Calculated properties

Compound & Case & Functional & Remark & Average H-Al ICOHP for added H bonded to 2 Al (at least one of them more than 0.6 Å above the H) [eV] & Mean H–Al bond index ICOBI for added H located more than 0.6 Å below the topmost of its 2 bonded Al \\
\hline
initially bare Al(111), after adsorbing 7.3 H per nm² & 0.83 nm² cell & r2SCAN+rVV10 & a rebuilt layer, which a real surface needn't reach; from a provisional projection & -3.04 & 0.42 \\